gaseous BF3(PMe3) (name: trifluoro(trimethylphosphine)boron) was studied in G0W0@ωB97X-D3(BJ)//ωB97X-D3(BJ), where its BE of occupied level 7 (levels counted from the highest, degeneracies grouped) equals 15.3 eV, its BE of occupied level 8 (levels counted from the highest, degeneracies grouped) equals 15.5 eV, its BE of occupied level 9 (levels counted from the highest, degeneracies grouped) equals 16.0 eV, its BE of occupied level 10 (levels counted from the highest, degeneracies grouped) equals 16.8 eV, its BE of occupied level 11 (levels counted from the highest, degeneracies grouped) equals 16.9 eV and its BE of occupied level 12 (levels counted from the highest, degeneracies grouped) equals 18.3 eV.
one In atom on free-standing graphene with a single C vacancy, at 2% biaxial tension (at the transition state for passing through) was studied in r2SCAN+rVV10, where its absolute out-of-plane displacement from the sheet mid-plane equals 0.06 angstrom, its net atomic charge of In from Bader analysis equals 1.27 e, its In magnetic moment (Hirshfeld) equals 0.06 μ_B, its net spin magnetization equals 1 μ_B, its minimum In–C distance equals 1.91 angstrom and its deformation energy of the sheet equals 2.90 eV.
one He atom on free-standing monolayer 1H-MoS2 with a vacancy of one Mo and three of its S neighbours (cut from the upper face) (at the penetration transition state) was studied in r2SCAN+rVV10 (remark: the defect has reconstructed, with an atom moved to another site), where its calculated HOMO–LUMO gap at the Γ point in a periodic sheet of 77 atoms equals 0.51 eV.
A surface C atom (bonded to 3 Si, and to Si of the adsorbate; level with the adsorbate-free surface's top heavy atom) beside reacted SiH4 (split into SiH3 (on C) and H (on Si)) on non-passivated (112̄0) surface of 4H-SiC (surface coverage 0.93 nm⁻²) was studied in r2SCAN ΔSCF on r2SCAN+rVV10 geometries (remark: its lab check passed, but had no case like this; other products may be lower), where its binding energy Eb of the carbon 1s level with respect to the vacuum level of the surface without adsorbates (calibrated to one measured line) equals 288.66 eV, its C 1s core-level shift with respect to the substrate line equals 0.85 eV, its initial-state component of the C 1s binding energy shift with respect to the substrate line equals 0.71 eV and its core-hole screening contribution to the C 1s BE shift relative to the substrate signal equals 0.14 eV.
Within r2SCAN with HSE06 band edges, a vanadium dopant on a Ce site in ceria (cerium dioxide) [No. 225] (remark: this method missed its lab check on levels) is found to have a no-phonon line energy for electron trapping by the defect in charge state +2 of 3.04 eV, a relaxation energy for electron capture in charge state +2 of 0.65 eV, an avg. phonon energy (e⁻ capture at q = +2) of 49 meV, a lower limit of the Huang-Rhys parameter for electron capture at q = +2 of 13.2, a classical electron capture barrier for charge state +2 of 2.22 eV and a luminescence band width at 300 K for capture of an electron by the defect with charge +2 of 0.49 eV.
An O atom (bonded to 1 Ga and 2 Zn; 2.78 Å from the defect) at an O vacancy holding two H (charge +2; as one H on metal and a hydroxyl; the missing O was bonded to 1 Ga and 2 Zn; nearest metals Ga at 1.7 Å, Zn at 2.1 Å, Zn at 2.1 Å, Zn at 2.9 Å and Zn at 3.8 Å) in gallium zinc oxide (amorphous, 1 Ga per 1 Zn) was studied in LAK on r2SCAN geometries (remark: such values missed their lab check; a learned potential made the glass), where its ¹⁷O quadrupole coupling constant (C_Q) equals 4.94 MHz.
Within PBEsol on HSE06 geometries, the N-N pair (N(O)–N(O)) in magnesia [No. 225] (charge +1, spin 1/2, about D2h symmetry, nucleus: Mg with 5 O at 2.07 to 2.12 Å and 1 N at 2.25 Å, 2.25 Å from the atom with the most spin, mean of 4 alike) (remark: this charge is never the stable one) is found to have a ²⁵Mg nuclear quadrupole coupling constant of 3.31 MHz and a local spin population from Voronoi analysis of 0.029 electrons.
Within HISS, O substituting for C close to the interface of SiO₂ with the polar 4H-SiC surfaces (0.5 Å into the 4H-SiC from interface 1, the Si face, (0001), of 4H-SiC against SiO2, at a site bonded to 4 Si, Fermi level at the VBM of 4H-SiC, against O2 molecules and graphite) (remark: one site in one model; its depth differs with its charge; not checked against measurements) is found to have a defect formation energy in charge state +1 of -2.96 eV.
Within harmonic transition-state theory on r2SCAN+rVV10//rev-vdW-DF2, the ligand detachment step from RuO(chd)* to chd* + RuO* at the Ru(0001) surface (chd: 1,3-cyclohexadiene) (remark: the same calculation in rev-vdW-DF2 missed its lab check on barriers; an adsorbate's ring lies on the surface, and has nearly left its metal; the barrier may be too low, as DFT didn't follow the whole path) is found to have a log10(kf/s⁻¹) at 200 °C of 3.4, a log10(kf/s⁻¹) at 300 °C of 5.1 and a log10(kf/s⁻¹) at 400 °C of 6.3.
Within PBEsol, the band of the Mo-Cl stretch of Cl bonded to Mo (one mode per cell) at the reacting site after the step O-MoCl4* + AlEt3 → O-MoEtCl3* + AlEt2Cl (earlier: MoCl5 binds at O-H and loses Cl as HCl) on (101) surface of α-cristobalite SiO₂ with 4.9 Q³ silanols/nm² (slab model with a cell area of 1.6 nm²) (remark: another conformer than in r2SCAN+rVV10; the product may have lower forms) is found to have a bond length averaged over the stretching bonds of 2.248 angstrom.
the reaction Ti(N(CH3)2)2Cl2* → Ti(N(CH3)2)2Cl* + Cl* on Al-terminated Al3Ti(110) precovered with 8.6 C per nm² (1.4 nm² cell) was studied in harmonic transition-state theory on rev-vdW-DF2 (remark: this method missed its lab check on clean surfaces' barriers; the surface itself rearranges; the layer rearranges into a higher form than its reference, and a lower one may exist; an adsorbed state may be short-lived; the layer rearranges into a lower form than its reference; the layer has a lower arrangement that the search missed; the barrier may be too high, as the path starts above the reactants' lowest state; counts from the reactant's rearranged layer; may include a further rebuilding of the surface; the barrier may be too low, as DFT didn't follow the whole path), where its log10 kb (s⁻¹ per site, unit coverages) at 300 °C equals 1.1.
Within r2SCAN + T-matrix and Boltzmann transport, an interstitial Fe atom (Feᵢ) in wurtzite zinc(II) oxide (charge state +2, 4 unpaired electrons, free-carrier scattering neglected, defect concentration 1 × 10²⁰ cm⁻³, directionally averaged) (remark: this method missed its lab check on dopants that give free carriers; the defect's scattering is probably a little low; leaves out scattering by the defect's spin or reorientation) is found to have a LTC at 300 K with the defect modelled as massless and altering only the interatomic force constants of 27.2 W/m-K.
Within PW6B95-D3(BJ)//ωB97X-D3(BJ), the formation of Zr(N(CH₃)₂)3(SiH₃) and SiH₃N(CH₃)₂ from Zr(N(CH₃)₂)4 and Si₂H₆ in the gas phase (remark: not checked against measurements; the saddle lies below the separated products) is found to have an enthalpic barrier at 298 K from infinitely separated reactants along the singlet reaction path of 22.9 kJ mol⁻¹.
B on In's site next to interstitial H in zinc-blende InP [F-43m] (charge 0, spin 1/2, about C3v symmetry, nucleus: In with 4 P at 2.56 to 2.57 Å, 10.76 Å from the atom with the most spin, mean of 3 alike) was studied in r2SCAN on HSE06 geometries (remark: this charge is never the stable one; the isotropic part lacks core polarization; in a test radical the isotropic part was over 25% off the all-electron value), where its ¹¹⁵In isotropic hyperfine constant equals 8.63 MHz and its anisotropic ¹¹⁵In hyperfine interaction constant b (A∥ = a + 2b) equals 0.39 MHz.
Within HSE06 on r2SCAN geometries, an O atom (bonded to 1 In, 2 Ga and 1 Zn; 3.35 Å from the defect) at an O vacancy (charge 0; the missing O was bonded to 2 Ga and 1 Zn; nearest metals Ga at 1.6 Å, Zn at 1.7 Å, Ga at 2.2 Å, Ga at 2.6 Å and In at 3.3 Å) in amorphous In-Ga-Zn oxide (In:Ga:Zn = 1:4:1) (remark: such values missed their lab check; a learned potential made the glass) is found to have a ¹⁷O quadrupole coupling constant (C_Q) of -1.65 MHz.
The vacancy-La pair (v(O)–La(Hf)) in HZO [No. 7] (polar orthorhombic phase, Hf and Zr in alternate (001) planes, charge +1, on the O site with 2 Hf at 2.04 to 2.13 Å and 1 Zr at 2.17 Å, atom: O with 2 Zr at 2.11 to 2.24 Å, 1 Hf at 2.15 Å and 1 La at 2.44 Å, 2.4 Å from the defect) was studied in r²SCAN, where its O Bader charge q (ground state) equals -1.34 e and its defect-induced change in the Bader charge on oxygen equals 0.00 e.